Simulation summary

- TiO₂ (space group Fd-3m, No. 227), biaxially strained by -2.4% in the (001) plane: MACE-MPA-0 (machine-learned potential) strain-induced change in total energy 3.500 meV per atom, mean in-plane normal stress in the tension-positive convention -0.912 GPa
- ZrSi3C4 (space group P3m1): r2SCAN meta-GGA volumetric mass density 3.947 g cm⁻³, average nearest-neighbour interatomic distance 1.936 angstrom, lattice parameter a 3.183 angstrom, unit cell dimension c 21.43 angstrom, average nearest-neighbor distance at the 4-coordinate Zr site 2.124 angstrom
- NaV₄O₈ (space group C2/m, No. 12): PBE+U cell volume per atom 14 Å^3/atom
- Fe₂Co₂₁B₆ (space group Fm-3m, No. 225): DFT (PBE) density of states N(E) averaged over approximately E_F ± 0.4 eV 1.062 states/eV per atom, spin polarization near the Fermi level -51.19 %, maximum local spin moment 2.816 μB